* ordered Hf0.25Ti0.75O2 (P-1, No. 2): r²SCAN electron DOS effective mass 9.5 m0, NC (300 K) 7.3e+20 cm⁻³, spacing of the two lowest CBs 0.00 eV, effective mass of a hole (m*h) 1.9 m0, hole density-of-states effective mass 3.2 m0, effective density of states in the valence band at 300 K 1.5e+20 cm⁻³
* GdTaO4 (Cmc21, No. 36): r²SCAN electron DOS effective mass 4.2 m0, NC (300 K) 2.2e+20 cm⁻³, energy difference from the first conduction band to the next with the same spin 0.05 eV, effective mass of a hole (m*h) 2.9 m0, hole density-of-states effective mass 7.7 m0, effective density of states in the valence band at 300 K 5.3e+20 cm⁻³